compound; symmetry; functional; formation energy referenced to the P4/mmm phases of MnPtNi2 and MnPdNi2 [meV per atom]; Poisson's ratio (Hill); longitudinal sound velocity v_l (polycrystalline) [km s⁻¹]; shear sound speed (polycrystalline) [km s⁻¹]; elastic Debye temperature θ_D [K]
Mn3Pd2PtNi6; C2/m; PBEsol; -2.532; 0.288; 5.587; 3.049; 441.8